1. amorphous GaZnO_x (Ga/Zn = 5/1), Ga atom (bonded to 4 O at 1.80 to 1.89 Å) (the highest in coupling of 3 such), non-defective cell, melt-quench realization 7: DFT (r2SCAN) (remark: such values missed their lab check; a learned potential made the glass) ⁷¹Ga quadrupolar coupling constant C_Q 30.1 MHz, quadrupole asymmetry parameter η 0.25
2. reaction ZrCl4(g) + Si2Cl6(g) + 5 H2(g) → ZrSi2(s) + 10 HCl(g): r2SCAN+rVV10//rev-vdW-DF2 (remark: this method missed its lab check, putting depositions too far uphill) electronic energy change of the reaction, ΔE 8.32 eV, reaction free energy at 200 °C with each gas at 1 bar 6.23 eV, reaction free energy at 300 °C with each gas at 1 bar 5.80 eV, reaction free energy at 400 °C with each gas at 1 bar 5.37 eV
3. shorted MIM structure with nickel-terminated NiAl(001) plates and a (001)-oriented P4mm PbZr0.5Ti0.5O3 insulator, 16 cation planes thick, ending in (Zr,Ti)O2 below and PbO above, ordered alloy, CsCl-type NiAl strained to fit the film, abrupt single-domain model, polarized away from the top interface, at the interface that the polarization points toward: r2SCAN+rVV10 (remark: not checked against measurements) interfacial Zr–Ni contact density (Zr in the film, Ni in the electrode) 12.6 per nm², shortest Zr(film)–Ni(electrode) distance 2.67 angstrom, average Zr(film)–Ni(electrode) bond length 2.69 angstrom, interfacial Zr–Al contact density (Zr in the film, Al in the electrode) 3.1 per nm², shortest Zr(film)–Al(electrode) distance 3.08 angstrom, average Zr(film)–Al(electrode) bond length 3.08 angstrom
4. SiH3N(CH3)2 adsorbed on Nb-precovered (16.9 nm⁻²) Si-terminated NbSi2(10-12), supercell area of 1.53 nm²: RPBE//rev-vdW-DF2 (remark: the same calculation in rev-vdW-DF2 missed its lab check on clean surfaces; the surface itself rearranges; the layer rearranges into a lower form than its reference; an adsorbed state may be short-lived; it may split as it lands; the layer is metastable) chemisorption or physisorption energy (negative if bound) -2.17 eV
5. TaN (tantalum nitride) (P-6m2), freestanding 1.3 nm thick membrane with (0001) surface orientation, made, ordered array of 6.7 chlorine adatoms per nm² on the upper face of 9 atomic layers ending in tantalum on both sides: PBEsol on rescaled r2SCAN geometries (remark: not checked against measurements; the adsorbed atoms are so close that they probably repel and overlap) surface binding energy per adsorbed Cl atom with respect to ½ Cl2 (negative if favourable, not ZPE-corrected) -3.39 eV
6. bare (10-10) facet of hexagonal wurtzite ZnO, C atom (in C2H6N; bonded to 3 H and N; C-N 1.45 Å) of the adsorbed product of the step Hf(NMe2)4 → Hf(NMe2)3* + NMe2*, adsorption density 0.75 nm⁻²: r2SCAN ΔSCF on r2SCAN+rVV10 geometries (remark: not checked against measurements; the product may have lower forms) C 1s CLS referenced to C bonded to 3 H and N in free Hf(NMe2)4, average of 8 like atoms -1.04 eV, ΔEIS(C 1s) relative to C bonded to 3 H and N in gaseous Hf(NMe2)4, averaged over 8 such atoms 0.08 eV, ΔEFS(C 1s) vs. ⟨C(3 H, N)⟩ over 8 atoms in Hf(NMe2)4(g) -1.12 eV
7. PtAl2 intermetallic (Fm-3m), Ta on the Pt site (Ta_Pt): PBEsol on r2SCAN geometries (remark: not checked against measurements) heat of solution of tantalum (references: bulk Ta and bulk Pt) 5.03 eV
8. acid hydrolysis by H3O⁺ of the Si–H bond of the silicon model cluster SiH2(SiH3)–H in water, 3 more waters included explicitly, 1 mol dm⁻³ etchant, proceeds directly with no adduct: ωB97M-V/SMD//B3LYP-D4 (remark: this method missed its lab check; a structure keeps a stray imaginary mode; probably too high, as the hydronium must stay beside the bond) free energy of the product complex with respect to the isolated reactants at 25 °C -0.1 kJ mol⁻¹
9. monoclinic HfO2, Ta–Sc complex (Ta_Hf–Sc_Hf), charge -1, spin 1/2, about C1 symmetry, nucleus: Ta with 7 O at 2.01 to 2.24 Å, part of the defect and with the most spin: DD-PBE0 on HSE06 geometries (remark: transition-metal guests' couplings missed their lab check; the orbital term is left out, and may be large; the isotropic part lacks core polarization) A_dip(¹⁸¹Ta) (A∥ = A_iso + 2A_dip) -70.6 MHz
10. molybdenum (211) surface, bare before adsorption, with 8.3 × 10¹⁴ Br atoms/cm² adsorbed, 0.97 nm² supercell: RPBE//r2SCAN+rVV10 (remark: r2SCAN+rVV10 missed its lab check on level shifts; r2SCAN+rVV10's magnetism here may be an artefact) surface work function 4.50 eV, work function shift with respect to the unmodified surface 0.57 eV
11. F_O in amorphous In-Ga-Zn-O (In:Ga:Zn = 2:1:2), where the host O had one 1.98 Å bond to Zn and two bonds to In of 2.08 and 2.09 Å: DFT (r2SCAN) (remark: a learned potential made the glass; not checked against measurements; one site in one model) Fermi level, counted upwards from the conduction band minimum, at which the ion takes two electrons and parts into a neutral O vacancy and a distant ion (charge +1) 0.81 eV
12. HCOOH adsorbed on fluorinated rutile TiO2(110) with 5.2 terminal and 5.2 bridging F per nm², molecular adsorption, coverage 0.87 nm⁻²: ωB97M-V//r2SCAN+rVV10 (remark: not checked against measurements; depends on the slab's thickness; the surface is metastable, as it has a lower form) E_slab+ads − E_slab − E_ads,free -0.32 eV